Simulation summary

rev-vdW-DF2//r2SCAN+rVV10 run on amorphous SiO2 with 4.1 OH per nm², reaction O-H* + Mo(C6H6)2 → O-Mo(C6H6)(C6H6·H)* at a full inhibitor layer of acetic acid (bound by AcOH + OH* → C2H3O2* + H2O; 3.4 per nm²), 1.45 nm² cell (remark: not checked against measurements; one patch of a glass that a learned potential made; the slab has a lower form) finished: activation barrier relative to the adsorbed state = 2.63 eV
rev-vdW-DF2//r2SCAN+rVV10 run on amorphous HfO₂ with 6.7 OH per 100 Å² of surface, reaction O-H* + Ru(C6H6)(chd) → O-Ru(C6H6)(chd·H)* (Ru(C6H6)(chd) = (benzene)(1,3-cyclohexadiene)ruthenium), 1.19 nm² periodic slab model (remark: r2SCAN+rVV10 missed its lab check on barriers; a lower path may exist; one patch of a glass that a learned potential made) finished: activation barrier relative to the adsorbed state = 1.17 eV, transition-state energy relative to the separated reactants = 0.15 eV